Computed values

r²SCAN+rVV10 predicts that flat-held layered hexagonal GaN containing As substituents on 4.17% of anion sites (σ = 0, Ga48N46As2 supercell) (remark: not checked against measurements) has an a of 3.323 angstrom and a cell parameter c of 4.852 angstrom.
transition-state theory with Eckart tunneling on PBE0-D3(BJ)//ωB97X-D3(BJ) predicts that the gas-phase abstraction Ti(CH3)2Cp2 + Cl → Ti(CH2)(CH3)Cp2 + HCl (remark: not checked against measurements; in ωB97M-V at 300 °C it's limited by collisions, so only an upper bound; overstated, as the saddle lies below the reactants) has a log₁₀[k∞(100 °C)/(cm³ molec⁻¹ s⁻¹)] of -9.4, a log₁₀[k∞(200 °C)/(cm³ molec⁻¹ s⁻¹)] of -9.3, a log₁₀[k∞(300 °C)/(cm³ molec⁻¹ s⁻¹)] of -9.3 and a log₁₀[k∞(400 °C)/(cm³ molec⁻¹ s⁻¹)] of -9.3.
harmonic transition-state theory on optB88-vdW//rev-vdW-DF2 predicts that the reaction Ru(C6H6)(chd)* → Ru(chd)* + C6H6* on Ru(10-15) precovered with 5.9 O per nm² (1.69 nm² cell, chd: 1,3-cyclohexadiene) (remark: the same calculation in rev-vdW-DF2 missed its lab check on clean surfaces' barriers; the layer rearranges into a higher form than its reference, and a lower one may exist; the search may have missed a lower arrangement of the layer; may be too fast, as any rise to the separated fragments isn't counted) has a log10(sr) at 300 °C, with sr the reactive sticking coefficient without blocking by the layer of 0.0.
HSE06 ΔSCF on r²SCAN+rVV10 geometries predicts that a surface In atom (bonded to 5 O, and to Br of the adsorbate; 1.6 Å below the adsorbate-free surface's top heavy atom) beside reacted HBr (split into Br (on In) and H (on O)) on hydroxylated bixbyite In2O3(111) surface with 3.4 bridging OH groups per nm² (θ = 0.56 nm⁻²) (remark: its lab check passed, but had no case like this; other products may be lower) has an In 3d5/2 relative binding energy (substrate line set to zero) of 0.64 eV.
PBEsol on HSE06 geometries gives Pt replacing Al in wurtzite AlN (charge -1, spin 1, about Cs symmetry, nucleus: N with 4 Al at 1.90 to 1.91 Å, 3.05 Å from the atom with the most spin) a ¹⁴N isotropic hyperfine coupling constant of 6.88 MHz, a ¹⁴N dipolar HFCC A_dip (A∥ = A_iso + 2A_dip) of 1.08 MHz and a Voronoi atomic spin population ρ of 0.050 electrons.
r²SCAN+rVV10 predicts that the reaction 1/2 Cl2(g) → Cl(surface) on W(110) with 14.2 Cl atoms per nm² coadsorbed with a pre-existing (2×1) half monolayer of O in three-fold hollow sites (1.13 nm² supercell) (remark: this method missed its lab check; a rebuilt layer, which a real surface needn't reach) has an avg. reaction energy, zero to current coverage of -1.58 eV and an average reaction energy from 10.6 per nm² to this coverage of -1.03 eV.
B3LYP-D4/C-PCM predicts that the third transition state in the aqueous cleavage of the Si-Si bond of SiH2-Si on an edge of a ten-atom cage cut from silicon and capped with H, as on a (100) face (a cluster model of silicon) by HF (3 further explicit waters, etchant at 1 mol/L, associative path; at this point: H transfer) has a Si–Si_LG distance (LG: leaving group) of 3.574 angstrom and an imaginary frequency magnitude of 536 cm-1.
harmonic transition-state theory on optB88-vdW//rev-vdW-DF2 gives the dissociation of adsorbed CH3CH(CH3)OH into adsorbed CH3CH(CH2)OH and H on the Rh(111) surface precovered with 1.9 MeCp ligands per nm² (supercell area of 1.57 nm²) (remark: the same calculation in rev-vdW-DF2 missed its lab check on clean surfaces' barriers; any barrier to entering the layer is left out; may be too fast, as any rise to the separated fragments isn't counted) a log10(sr) at 300 °C, with sr the reactive sticking coefficient without blocking by the layer of -3.3.
PBE0-D3(BJ) on r²SCAN+rVV10 geometries gives the reaction Si-Si + HCl → Si-Cl + H-Si of one molecule with one Si-Si bond in amorphous SiO_x (x = 1.5) in a supercell of composition Si44O66 (at the bond with the most stable TS found) (remark: barely checked against measurements; the glass is a bond-switching model; probably about 0.2 eV too low, to judge by coupled cluster on molecules) an Ea (from the molecule's lowest state next to the bond) of 1.25 eV.
hybrid DFT (HSE06) predicts that Fe on Ga's site next to interstitial Li in β-Ga2O3 (C2/m) (in its lowest form at each charge) (remark: the pair may not be bound; the supercell may bias an open shell's anisotropy; not checked against measurements) has a dE_f/dε_∥ ((001) biaxial strain, tension positive, charge state +2, EF = E_VBM) of -126 meV/% and a slope of defect formation energy vs. tensile strain, uniaxial stress along [100], charge +2, Fermi level at the valence band edge of -61 meV/%.
hybrid DFT (HSE06) predicts that the complex formed by C replacing O and Y replacing Al in alpha-Al2O3 (charge 0, spin 1, about C1 symmetry, nucleus: Al with 5 O at 1.86 to 1.99 Å and 1 C at 1.96 Å, 1.96 Å from the atom with the most spin) (remark: the isotropic part lacks core polarization) has a ²⁷Al isotropic hyperfine coupling constant of 19.4 MHz and an axial part b of the aluminum-27 hyperfine interaction (A∥ = A_iso + 2b) of 4.75 MHz.
harmonic transition-state theory on rev-vdW-DF2 predicts that the reaction Ni(tmeda)Cl2* → NiCl2* + tmeda* on Ni/Si-terminated NiSi(111) precovered with 7.8 Ni per nm² (1.54 nm² cell, tmeda: tetramethylethylenediamine) (remark: this method missed its lab check on clean surfaces' barriers; an adsorbed state may be short-lived; it may split as it lands; the path may rise further; only an estimate, as no saddle converged; may be too fast, as any rise to the separated fragments isn't counted) has a log₁₀ of the forward rate constant kf (s⁻¹) at 200 °C of 7.8, a log₁₀ of the forward rate constant kf (s⁻¹) at 300 °C of 8.5 and a log₁₀ of the forward rate constant kf (s⁻¹) at 400 °C of 9.0.